DFT results

Task: estimate the DFT (LDA) result for NaLi(N3)2 in C2/m (compare: mixture).
Answer: calculated Kohn–Sham gap in the local-density approximation (LDA) 4.00 eV

Task: estimate the G0W0@r²SCAN result for berlinite (aluminium phosphate).
Answer: minimum direct G0W0 band gap (r2SCAN starting point) 9.80 eV and direct QP gap minus fundamental QP gap (G_0W_0 from r2SCAN) 0.09 eV

Q: What does HSEsol give for CsCl-type cesium bromide?
A: The calculated energy gap is 5.63 eV.
Measurements on it find a band gap of 7.5 eV (mean value).

Q: What does DFT-r2SCAN give for NaGdSe2 in R-3m?
A: The max. atomic moment is 6.99 μB, the volume magnetization μ0M is 0.00 T and the ferromagnetic stabilization energy relative to the lowest competing magnetic order is -2 meV per magnetic atom.